Computed values

## Cd2ZnSeTe2 (Cmc21)
hybrid DFT (HSE06) results
E_f: -0.66 eV per atom

## ScTa3Nb5 (Imm2)
PET-OMAD-S (machine-learned potential) results
E_f: 0.07 eV per atom

## NbW3 (Fm-3m)
MS-PBEl results
remark: doubtful: it includes the strain energy of another functional's geometry
E_f: -0.07 eV per atom

## RhPt2Zn3 (P4/mmm)
PET-OMat-S (machine-learned potential) results
E_f: -0.51 eV per atom

## V4SnC2Se (P-6m2)
hybrid DFT (HSE06) results
remark: doubtful: it includes the strain energy of another functional's geometry
E_f: -0.55 eV per atom

## double perovskite Ba2ScTaO6
DFT (PBEsol) results
E_f: -3.30 eV per atom

## TiMnRhCo (F-43m)
DFT (PBEsol) results
E_f: -0.36 eV per atom

## Sc3CoCu2 (Cmmm)
AM05 results
remark: doubtful: it includes the strain energy of another functional's geometry
E_f: -0.27 eV per atom

## CaYRh2 (P4/mmm)
r2SCAN+D3(BJ)-ATM results
E_f: -0.65 eV per atom

## In4Al3GaN2As6 (Cm)
DFT (PBEsol) results
E_f: -0.26 eV per atom

## Pt3Cu2 (R-3m)
N12 results
remark: doubtful: it includes the strain energy of another functional's geometry
E_f: -0.14 eV per atom

## Zr8Cu2GaPd (P422)
DFT (PBEsol) results
E_f: -0.30 eV per atom

## CuAlSeS (P-4)
DFT (r2SCAN) results
E_f: -0.86 eV per atom

## AgNbS3 (Cmcm)
SG4 results
remark: doubtful: it includes the strain energy of another functional's geometry
E_f: -0.69 eV per atom

## Li2RaSiS4 (I-42m)
DFT (PBEsol) results
E_f: -1.39 eV per atom

## Zr2SiGeO8 (I-4m2)
DFT (PBEsol) results
E_f: -2.90 eV per atom